Computed values

Q: What does DFT (PBEsol) give for S2MoO9 [P4/mmm]?
A: The lowest optical phonon frequency at Γ (imaginary shown as negative) is -539.9 cm-1.

Task: estimate the DFT-LDA result for LiNiGa [P-62m].
Answer: ρ 6.340 g cm⁻³, mean nearest-neighbour (NN) spacing 2.457 angstrom, lattice parameter a 6.928 angstrom, unit cell dimension c 2.558 angstrom and mean Li-site bond distance (CN = 13) 2.599 angstrom

Q: What does r2SCAN meta-GGA give for AuCuSn8 [C222] (-3.6% biaxial strain in the (100) plane)?
A: The density of states within about 0.2 eV of the Fermi energy is 0.386 states/eV per atom.

Q: What does DFT (PBEsol) give for Cr3Ge [Pm-3n]?
A: The density of states within about 0.2 eV of the Fermi energy is 0.746 states/eV per atom and the ΔE (vs. Pm-3m phase) is -291.6 meV atom⁻¹.

Task: estimate the LDA+U result for HfSiO4 [R-3m].
Answer: theoretical smallest valence-to-conduction band gap at the same k-point 1.568 eV

Q: What does DFT-LDA give for TiMoS4 [P2/m]?
A: The volume is 17.3 Å^3/atom.

Task: estimate the DFT (PBE) result for ordered PbMnP0.5As0.5 [Pmm2].
Answer: formation energy from the elements -0.10 eV per atom

Q: What does PBE+D3(BJ) give for FeOCl-type ZrNBr (remark: without LO-TO splitting)?
A: The highest phonon wavenumber at q = 0 (without LO–TO splitting) is 644 cm-1.

Q: What does DFT-LDA give for SnAl2HfO6 [P4/mmm] (at 6 GPa)?
A: The theoretical smallest valence-to-conduction band gap at the same k-point is 2.220 eV.

Q: What does MACE-MPA-0 (machine-learned potential) give for MnFeNi2 [Pmm2] (-3.6% uniaxial strain along [100], other dimensions held)?
A: The elastic strain energy is 12.71 meV atom⁻¹ and the σ_uniaxial (tensile > 0) is -10.08 GPa.

Q: What does DFT (PBE) give for ordered Si0.5Ge0.25Sn0.25 [P3m1] (+2.4% biaxial strain in the (10-10) plane)?
A: The unit cell dimension c is 13.88 angstrom, the ρ is 3.977 g cm⁻³, the mean nearest-neighbour (NN) spacing is 2.493 angstrom, the minimum first-shell coordination distance d_min of Si is 2.419 angstrom, the d_max from Si to its first coordination shell is 2.598 angstrom and the lattice strain perpendicular to the (10-10) planes is -1.090 %.

Task: estimate the DFT (PBE) result for rock salt LaAs (-3.6% biaxial strain in the (001) plane, other dimensions held).
Answer: elastic strain energy 47.67 meV atom⁻¹ and average in-plane stress (σxx + σyy)/2 (tensile > 0) -7.859 GPa

Q: What does Stillinger-Weber (force field) give for Hg6S5Se [P3m1]?
A: The lowest optical phonon frequency at Γ (imaginary shown as negative) is 25.40 cm-1.

Q: What does WC give for ordered W0.5Mo0.5N [P-3m1]?
A: The density of states within about 0.2 eV of the Fermi energy is 0.448 states/eV per atom and the mean magnitude of the group velocity on the Fermi surface is 7.222 10⁵ m/s.

Q: What does DFT-LDA give for orthorhombic Mo2C (-0.5% biaxial strain in the (001) plane)?
A: The volume is 11.9 Å^3/atom.

Task: estimate the DFT (PBEsol) result for AlAsO4 [I-4] (-0.8% biaxial strain in the (001) plane).
Answer: lattice strain perpendicular to the (001) planes 0.584 %

Q: What does DFT-LDA give for ordered Ge0.5Sn0.5MoTe3 [R3]?
A: The net magnetization is 0.00 μB/atom.

Task: estimate the DFT (PBE) result for Ge2ZrTiO6 [R3m].
Answer: formation energy from the elements -2.30 eV per atom

Q: What does DFT (PBEsol) give for LaYAl2O6 [I-42m] (+3% biaxial strain in the (100) plane)?
A: The direction-averaged hole mass mh (harmonic mean) is 0.943 m0, the elastic strain energy is 23.77 meV atom⁻¹ and the average in-plane stress (σxx + σyy)/2 (tensile > 0) is 11.55 GPa.

Task: estimate the DFT (PBEsol) result for ordered Zr0.5Ti0.5Se2 [P2/m] (+1.2% biaxial strain in the (100) plane).
Answer: theoretical band gap 0.00 eV

Q: What does r2SCAN meta-GGA give for ordered Zr0.4Ti0.6N [C2/m] (at 1.5 GPa)?
A: The d_max from Zr to its first coordination shell is 2.292 angstrom and the relative volume change is -0.562 %.

Task: estimate the B3LYP result for Cd2AsCl [P3m1] (-1% biaxial strain in the (0001) plane).
Answer: theoretical band gap 0.00 eV

Q: What does GW (G₀W₀@PBE) give for ordered Hf0.5Ti0.5S2 [P-3m1]?
A: The theoretical smallest valence-to-conduction band gap at the same k-point is 1.574 eV.

Q: What does DFT (PBE) give for GaScInN3 [Imm2]?
A: The volume is 11.6 Å^3/atom.